DFT results

| Crystal | Symmetry | Case | Functional | Theoretical band gap [eV] |
|---|---|---|---|---|
| Ni3PdInBi | P-6m2 | - | OFR2 | 0.00 |
| CsKTeF6 | P312 | strained +3.6% in shear between [0001] and [11-20] | HSE06 | 5.38 |
| LaPd4Zn intermetallic | Cmmm | - | PBEsol | 0.00 |
| La2Ni3ZnSb4 | P-4m2 | +0.5% uniaxial strain along [110] | HSE06 | 0.00 |
| strontium rhodium phosphide SrRh4P3 | P4/mmm | strained +2.4% in shear between [110] and [001] | PBEsol | 0.00 |
| sodium strontium antimonide NaSrSb | P6_3/mmc | +1% [1-100] uniaxial strain | PBEsol | 0.00 |
| Co5Mo3 | P4/mmm | - | BEEF-vdW | 0.00 |
| Lu2Cu2SrPbS6 | Amm2 | +1.5% [100] uniaxial strain | r2SCAN | 1.84 |
| BaSiF6 | Fm-3m | - | HSE06 | 9.04 |
| chromium cadmium carbide Cr2CdC | Cm | ++− spin pattern | HISS | 0.00 |
| InSbS3Se | P1 | - | r2SCAN | 1.98 |
| K2UF6 | P-62m | - | TPSSh | 2.15 |
| TiZr3S4Se4 | P3m1 | +1% uniaxial strain along [1-100], other dimensions held | HSEsol | 0.87 |
| BaAl2PbO6 | R-3 | - | HSE06 | 4.15 |
| ordered AlP0.5Sb0.5 | I-42d | - | PBEsol | 1.10 |
| Al4B3P3As4 | R3m | - | r²SCAN0 | 2.13 |